First-principles data

compound & system & method & remark & result \\
\hline
2H-WSe$_2$ (P63/mmc) doped on the Se site to S/(S + Se) = 6.25% (2.0×10²¹ cm⁻³) & bulk layered crystal, periodic array of neutral dopants, at the undoped r2SCAN+rVV10 lattice, no spin-orbit coupling & TASK on r2SCAN+rVV10 geometries & not checked against measurements & separation above the conduction band edge of the valley at 0.25 of the way from K to H, undoped host 0.096 eV; valence-band maximum minus the K valence-valley energy, undoped host 0.222 eV; doping-induced change in the energy separation between the valence band maximum and the valence valley at K 0.040 eV \\
2H-WS$_2$:Cl (P63/mmc, [Cl] = 7.7×10²⁰ cm⁻³, 2.08% of S sites) & bulk layered crystal, periodic array of neutral dopants, at the undoped r2SCAN+rVV10 lattice, site symmetry 3m, no spin-orbit coupling & LAK on r2SCAN+rVV10 geometries & not checked against measurements; another form is close in energy, and other methods may prefer it; its carriers are neither clearly free nor bound & separation above the conduction band edge of the valley at 0.25 of the way from K to H, undoped host 0.163 eV; Δ energy of the conduction valley 0.25 of the way from K to H above the CBM, doped vs. undoped 0.086 eV \\